DFT results

Calculations on Sc on Al's site next to Y on Al's site in wurtzite AlN (P63mc) (charge -1, spin 1/2, about C1 symmetry, nucleus: N with 4 Al at 1.87 to 1.93 Å, 3.62 Å from the atom with the most spin) with HSE06 yield an a_iso(¹⁴N) of 15.0 MHz, a nitrogen-14 anisotropic hyperfine parameter (A∥ − a)/2 of 0.87 MHz, an integrated spin magnetization in the atom's Voronoi volume of 0.036 electrons, a s-orbital spin population in the atom's PAW sphere of 0.005 electrons and a PAW-sphere p spin population of the atom of 0.010 electrons.

Calculations on Mn replacing Ga adjacent to a missing Ga atom (Mn_{Ga}–V_{Ga}) in wurtzite GaN (P6_3mc) (charge 0, spin 5/2, about Cs symmetry, nucleus: N with 1 Mn at 1.72 Å and 2 Ga at 1.95 Å, 1.72 Å from the atom with the most spin) with DD-PBE0 on HSE06 geometries (remark: may be spin-contaminated) yield an a_iso(¹⁴N) of -4.15 MHz, a nitrogen-14 anisotropic hyperfine parameter (A∥ − a)/2 of -1.74 MHz, a CQ(¹⁴N) of -1.07 MHz and an integrated spin magnetization in the atom's Voronoi volume of -0.249 electrons.

With r²SCAN on HSE06 geometries, we obtain for Si replacing B adjacent to a missing B atom (Si_{B}–V_{B}) in h-BN (P6_3/mmc) (at the measured lattice, charge -1, spin 1/2, about C1 symmetry, nucleus: N with 2 B at 1.39 Å, 2.61 Å from the atom with the most spin) (remark: in a test radical the isotropic part was over 25% off the all-electron value) an a_iso(¹⁴N) of 76.3 MHz and a nitrogen-14 anisotropic hyperfine parameter (A∥ − a)/2 of 13.9 MHz.